Computed values

At the rMS-RPBEl level, Hf3ZrO8 (Pm) (remark: doubtful: it includes the strain energy of another functional's geometry) shows an energy of mixing from HfO2 and ZrO2 in the Pnma structure of 0.670 meV/atom.